First-principles data

We ran r2SCAN meta-GGA on the (112̄2) surface plane of K₂TeO₃ in P3̄ (remark: perhaps lowered by a distortion) and found that its specific surface energy is 0.30 J/m2.
When the (0001) surface plane of Bi₂Ge₂Se₅ in P3̄m1 is calculated with r2SCAN+rVV10, the specific surface energy is 0.15 J/m2.